Simulation summary

Ca2LaMg3 (space group P4/mmm) | r²SCAN (remark: metallic, and in good metals electrons carry most of the heat) | PBEsol Wiedemann-Franz electronic thermal conductivity κ_el at 300 K 11 W/(m·K) | B/G ratio 1.76 | v_l 4.43 km s⁻¹ | transverse wave speed c_T 2.52 km s⁻¹ | average acoustic velocity 2.80 km s⁻¹ | Debye characteristic temperature 264 K | theoretical minimum κ_L 0.53 W/(m·K)
Rb3Mn2I2Br5 (space group I4/mmm) | r2SCAN+U+rVV10 | valence-band hole effective mass within the ab plane 3.4 m₀ | effective hole mass along the crystallographic c axis 1.7 m₀
PtPd2Nb2 (space group Immm, #71) | r²SCAN | mean interband ε″ (800–2500 nm) 38
CuLa2 (space group Cmcm, #63) | r²SCAN | width of the energy range where the principal components of Re ε differ in sign 0.00 eV | mean interband ε″ (800–2500 nm) 46
RuMn3Ti4 (space group P4/mmm, #123) | r²SCAN | saturation magnetic polarisation J_s 0.27 T | degree of spin polarisation at the Fermi energy -68 %
C14H2F10N2 (space group P21/c, #14) | r2SCAN+rVV10 | conduction-band effective mass along a 1.0 m₀ | electron effective mass along [010] 16 m₀
IrNi3Y4 (space group Pmm2, #25) | r²SCAN | V/N 20.5 Å³ per atom
Ca5Rh3 (space group P63/mcm) | r²SCAN | Ca–Rh nearest-neighbor distance 2.86 angstrom